Simulation summary

r²SCAN gives Ra2SiO4 in C2/m a magnetic moment per atom of 0.0 Bohr magnetons per atom.
r²SCAN gives Al2GeAs2Te in R3m a magnetic moment per atom of 0.0 Bohr magnetons per atom.
GGA-PBE gives NaCeS2 in R-3m a magnetic moment per atom of 0.2 Bohr magnetons per atom.
r²SCAN gives FeCoP2 in Pmc21 a magnetic moment per atom of 0.0 Bohr magnetons per atom.
GGA-PBE predicts that Cs2NaVO4 in P21/m has a magnetic moment per atom of 0.0 Bohr magnetons per atom.
r²SCAN predicts that Na2Pd3S4 in Immm has a magnetic moment per atom of 0.0 Bohr magnetons per atom.
r2SCAN+rVV10 gives LiMnGeF7 in P3 (remark: the magnetic order is undecided) a magnetic moment per atom of 0.2 Bohr magnetons per atom.
r2SCAN+rVV10 gives Rb2HfS3 in C2/m a magnetic moment per atom of 0.0 Bohr magnetons per atom.
r2SCAN+rVV10 predicts that TaSCl3 in C2/m has a magnetic moment per atom of 0.0 Bohr magnetons per atom.
r2SCAN+U gives FeSiF6 in C2 a magnetic moment per atom of 0.0 Bohr magnetons per atom.
HSEsol gives Hg2GeSe4 in I-4 a magnetic moment per atom of 0.0 Bohr magnetons per atom.
GGA-PBE predicts that SrNdTi2O6 in Pmn21 (remark: 4f moments left out) has a magnetic moment per atom of 0.0 Bohr magnetons per atom.
r²SCAN gives MnFeCo2 in Fm-3m a magnetic moment per atom of 2.3 Bohr magnetons per atom.
r2SCAN+U gives RbFe2F7 in P4/mbm a magnetic moment per atom of 0.0 Bohr magnetons per atom.
r2SCAN+D4 predicts that CuNbBr6 in R-3 has a magnetic moment per atom of 0.0 Bohr magnetons per atom.
r2SCAN+rVV10 predicts that HoLuS3 in R3 (remark: 4f moments left out) has a magnetic moment per atom of 0.0 Bohr magnetons per atom.